HSE06 predicts that iridium substituting for hafnium in monoclinic hafnium oxide (charge -2, spin 1/2, about C1 symmetry, nucleus: O with 1 Ir at 1.99 Å and 3 Hf at 2.11 to 2.25 Å, 1.99 Å from the atom with the most spin) (remark: this charge is never the stable one) has a principal ¹⁷O hyperfine value (smallest in size) of 1.49 MHz, a principal ¹⁷O hyperfine value (middle in size) of 4.01 MHz, a principal ¹⁷O hyperfine value (largest in size) of -25.8 MHz and a core-polarization part of the isotropic ¹⁷O hyperfine coupling of 5.98 MHz.
DD-PBE0 on HSE06 geometries gives the gallium–selenium complex (Ga_Si–Se_Si) in diamond cubic silicon (Fd-3m, no. 227) (charge 0, spin 1/2, about C3v symmetry, nucleus: Si with 4 Si at 2.36 Å, 5.84 Å from the atom with the most spin, mean of 3 alike) (remark: probably depends on the cell's size; the isotropic part lacks core polarization) an isotropic ²⁹Si hyperfine coupling a of -17.2 MHz and an axial ²⁹Si hyperfine coupling b (A∥ = a + 2b) of -0.27 MHz.
ωB97M-V//ωB97X-D3(BJ) predicts that gaseous Co(SMe2) (name: (dimethyl sulfide)cobalt) (remark: not checked against measurements; a ground state's spin is unsure) has an adiabatic electron affinity (the anion is rearranged) of 1.77 eV.
ωB97M-V//ωB97X-D3(BJ) gives gaseous Fe(CO)3(PF3) (name: tricarbonyl(trifluorophosphine)iron) (remark: the singlet is spin-contaminated, so the true gap is probably about twice this; a ground state's spin is unsure) an electronic energy of the singlet relative to the triplet of 0.38 eV.